Computed values

Q: What does r2SCAN give for magnesite (MgCO3) (space group R-3c) (-3% uniaxial strain along [1-100])?
A: The a-axis lattice constant is 4.540 angstrom, the cell parameter along the c axis is 15.03 angstrom, the density is 3.074 g/cc, the mean NN distance is 1.442 angstrom, the shortest Mg nearest-neighbour distance is 2.063 angstrom and the first-shell Mg bond distance (max.) is 2.104 angstrom.
In experiments on unstrained MgCO3 (magnesite, R-3c), a = 4.637, c = 15.023 Å (single crystal, hydrothermal synthetic crystal) and the density is 3 g/cm³ (specific gravity).